A C interstitial defect in V2N (P-31m) (another low-lying site, C displaces N and occupies its site, adjacent to 6 V (host N off the lattice sites), 0.02 Å from the nearest ideal N site) was studied in DFT-r2SCAN, where its lowest of the three local vibrational mode energies of C (host atoms fixed) equals 81 meV, its C LVM energy (middle of 3 modes, fixed host) equals 85 meV and its highest vibrational mode energy ħω of C (host atoms fixed) equals 87 meV.